Computed values

* ZrHfO4(10-1) in P21, monoclinic, outermost layer 2 O, subsurface O: DFT-r2SCAN outer atoms move out from slab middle (O) -0.04 Å